{"formula": "MnP-type MoAs", "sg": "Pnma", "xc": "r2SCAN meta-GGA", "percentage of the positive CTE contribution offset by negative-Grüneisen modes at 300 K (r2SCAN) [%]": 0.00, "orientationally averaged coefficient of linear thermal expansion αL at 300 K from fully quasiharmonic r²SCAN calculations [ppm/K]": 8.8, "Young's modulus times the square of the r2SCAN mean linear thermal expansion coefficient at 300 K [J/(m³ K²)]": 15.8}